- w-aluminum nitride, Li_i center, in the lowest form on its migration path: DFT (PBEsol) (remark: not checked against measurements) lowest principal value of the elastic dipole (positive if it expands the crystal) (charge +1, Fermi level at the valence band top) 2.5 eV, middle principal value of the elastic dipole (positive if it expands the crystal) (charge +1, Fermi level at the valence band top) 2.5 eV, highest principal value of the elastic dipole (positive if it expands the crystal) (charge +1, Fermi level at the valence band top) 10.2 eV
- low-density non-crystalline InGaZnO4 (mass density 5.24 g/cm³), metal atom (of those within 4 Å) whose 1s level changes most at an O vacancy (charge +2): LAK ΔSCF on r²SCAN geometries (remark: not checked against measurements; a learned potential made the glass; some sites aren't minima in HSE06; some sites include a lasting rearrangement of the glass) scatter (1σ) of the core-level In 3d binding-energy shift (over 5 sites where that is In) 0.36 eV
- wurtzite gallium(III) nitride, Ge_N center, charge 0, spin 1/2, about C1 symmetry, nucleus: Ga with 3 N at 1.93 to 1.96 Å and 1 Ge at 2.26 Å, 2.26 Å from the atom with the most spin: DD-PBE0 on HSE06 geometries (remark: the isotropic part lacks core polarization) isotropic ⁶⁹Ga hyperfine coupling a 28.9 MHz, axial ⁶⁹Ga hyperfine coupling b (A∥ = a + 2b) 15.3 MHz
- gas-phase dissociative electron attachment e⁻ + AlMe2(CH2tBu) → AlMe(CH2tBu) + CH3⁻: r²SCAN-D4//ωB97X-D3(BJ) (remark: not checked against measurements) thermochemical threshold energy at 0 K 3.36 eV
- gaseous Al(NH3)⁺, singlet, cation of: amminealuminium: ωB97X-D3(BJ) Hirshfeld charge on the Al atom 0.63 e, Hirshfeld charge on the ammine ligand 0.37 e
- Sc(C2H5)Cl2* → ScCl2* + C2H5* on Al/Sc-terminated Al3Sc(111): rev-vdW-DF2 (remark: this method missed its lab check; a stray imaginary mode, so a lower structure may lie near) activation barrier from the adsorbed reactant 0.55 eV
- 4H-silicon carbide, B_Si-B_C complex, 4H polytype, charge -1, spin 1/2, on the hexagonal site of Si and the quasi-cubic site of C, about Cs symmetry, nucleus: Si with 4 C at 1.88 to 1.90 Å, 4.65 Å from the atom with the most spin, mean of 2 alike: DD-PBE0 on HSE06 geometries (remark: the isotropic part lacks core polarization) isotropic ²⁹Si hyperfine coupling a -21.7 MHz, axial ²⁹Si hyperfine coupling b (A∥ = a + 2b) -3.90 MHz
- the gas-phase dissociative electron attachment e⁻ + CH2BrI → CH2Br + I⁻: CCSD(T)//ωB97X-D3(BJ) (remark: not checked against measurements) thermochemical threshold energy at 0 K -0.84 eV
- SiMe2(NMe2)2 adsorbed on Ir(111), with a quarter layer of O in fcc hollows (2×2), coverage 0.98 per nm², intact: r²SCAN+rVV10 (remark: not checked against measurements) adsorption energy (negative if bound) -1.66 eV
- the reaction H2* → 2 H* on Ru(0001) precovered with 1.9 dmbd per nm², 1.59 nm² cell, dmbd: 2,3-dimethylbutadiene: r²SCAN+rVV10//rev-vdW-DF2 (remark: the same calculation in rev-vdW-DF2 missed its lab check on clean surfaces' barriers; an adsorbed state may be short-lived) activation barrier from the adsorbed reactant 0.00 eV
- gas-phase ion-pair formation e⁻ + disilazane → SiH3NH⁺ (rearranged) + SiH3⁻ + e⁻: B2GP-PLYP-D3(BJ)//ωB97X-D3(BJ) (remark: not checked against measurements) thermochemical threshold energy at 0 K 9.16 eV
- fourth intermediate in the aqueous cleavage of the Si-N bond of Si(NH2)3-NHSi(OH)3 (a cluster model of silicon nitride) by OH⁻, 3 further explicit waters, etchant at 1 mol/L, associative path; at this point: adduct: ωB97M-V/SMD//B3LYP-D4 Si-N Wiberg bond order (bond to the leaving group) 0.41, intrinsic atomic orbital charge on the central Si 1.71 e, intrinsic atomic orbital charge on the leaving N -0.95 e, Si-O Wiberg bond order (new bond) 0.88
- monoclinic HfO2 [P21/c], Ca on Hf's site, charge -2: hybrid DFT (HSE06) on-site force constant of Ca (softest direction) 12.4 eV/Å², on-site force constant of Ca (intermediate direction) 14.7 eV/Å², on-site force constant of Ca (stiffest direction) 15.9 eV/Å²
- amorphous In2O3, O atom (bonded to 4 In; 3.69 Å from the defect) at interstitial H (charge +1; as a hydroxyl; nearest metals In at 2.6 Å, In at 2.6 Å, In at 2.6 Å, In at 3.1 Å and In at 3.5 Å): DFT (r2SCAN) (remark: such values missed their lab check; a learned potential made the glass) quadrupole coupling C_Q of ¹⁷O -2.80 MHz, field-gradient asymmetry η 0.33
- wet-etch step in which HF and H3O⁺ in water jointly break the Ti-O bond of the TiO2 cluster model Ti(OH)2F-OTi(OH)3, 3 further explicit waters, etchant at 1 mol/L, its parts already together, a path on which the metal first binds the new group: r²SCAN-D4/SMD//B3LYP-D4 (remark: this method missed its lab check; the vibrations don't confirm a saddle; includes the metal's uptake of water; the metal may hold too few waters; forms with a further bridge, which can be much lower, were left out) Gibbs energy of the first transition state relative to the separated reactants (Ti-F forms and 2 H transfers, 25 °C) 25.1 kJ/mol
- GeSi3 [P-4m2, tetragonal], Sr_Si center, an ordered alloy, on the 2g site with 2 Si + 2 Ge neighbours at a mean 2.38 Å: G0W0@r²SCAN + r²SCAN relaxation energies (remark: a charge may not be stable; not converged with the cell's size; not checked against measurements) transition level above valence band (0/-1) 0.77 eV, transition level above valence band (-1/-2) 1.01 eV